formula	method	remark	binding energy at the most stable site, relative to the free atom (positive = bound) [eV]	saddle-point energy for permeation relative to the free atom [eV]	lowest-energy-site energy with respect to an adatom on the pristine monolayer [eV]	saddle-point energy for permeation through the sheet, relative to an adatom on the pristine sheet [eV]
Ga adatom on free-standing 1L 1H-TaS2 with one V_Ta point defect	RPBE on rev-vdW-DF2 geometries	the same calculation in r2SCAN+rVV10 missed its lab check	4.70	-2.40	-2.03	0.28